Computed values

DD-PBE0 on HSE06 geometries run on hafnium oxide (HfO2) (space group Pca21), Mg-Mg pair (Mg_Hf–Mg_Hf), charge -1, spin 1/2, about C1 symmetry, nucleus: Hf with 7 O at 2.04 to 2.50 Å, 3.25 Å from the atom with the most spin (remark: this charge is never the stable one; the electron may be partly the host's own) finished: atomic spin population (Voronoi partitioning) = 0.005 electrons